At the optB88-vdW//r²SCAN+rVV10 level, an inhibitor layer of pyridine (bound by pyridine → C5H4N* + ½ H2) on bare cubic TaN(100), distorted (slab cell with a surface area of 1.54 nm²) (remark: r2SCAN+rVV10 missed its lab check on layers' densities and losses; its electronic state is in doubt; r2SCAN+rVV10's magnetism here may be an artefact) shows a reaction energy per additional molecule on increasing the coverage from 0 to 0.6 nm⁻² of -1.91 eV.

At the HSE06-D3(BJ)//r²SCAN+rVV10 level, an inhibitor layer of 1-octanethiol (bound by OctSH + OH* → C8H17S* + H2O) on a-HfO₂ (6.7 OH/nm²) (slab cell with a surface area of 1.19 nm²) (remark: r2SCAN+rVV10 missed its lab check on layers' densities and losses; one patch of a glass that a learned potential made) shows a reaction energy per additional molecule on increasing the coverage from 0 to 0.8 nm⁻² of -0.98 eV.

At the ωB97M-V//r²SCAN+rVV10 level, an inhibitor layer of phenylphosphonic acid (bound by PhPO3H2 + OH* → PC6H6O3* + H2O) on methylated a-SiO₂ (SiOCH model) with 2.8 Si-CH₃ and 1.4 OH per nm² (slab cell with a surface area of 1.45 nm²) (remark: r2SCAN+rVV10 missed its lab check on layers' densities and losses; another form might fill its gaps; one patch of a glass that a learned potential made; the slab may have a lower form) shows a reaction energy per additional molecule on increasing the coverage from 0 to 0.7 nm⁻² of -0.56 eV.